Calculated properties

diffusion of the pair of substitutional As and a vacancy on Si sites along the Σ7 (321)[-111] symmetric tilt grain boundary in diamond-cubic Si, charge 0 by DFT (PBEsol) (remark: not checked against measurements) => energy of the segregated defect minus that of the same defect in bulk Si -2.12 eV